{"formula": "Pt6Cu2Zn", "sg": "Fmmm", "xc": "DFT-PBEsol", "calculated bandgap energy [eV]": 0.00}
{"formula": "Bi2Sb4S3Te6", "sg": "Cm", "xc": "HSE06+D3", "calculated bandgap energy [eV]": 0.64}
{"formula": "CsScS2 (cesium scandium sulfide)", "sg": "P63/mmc, hexagonal", "xc": "HISS", "calculated bandgap energy [eV]": 3.15}
{"formula": "CoTi2S4", "sg": "C2/m", "case": "(010) surface, 6.6 Å film", "xc": "PBEsol+DMFT", "calculated bandgap energy [eV]": 0.00}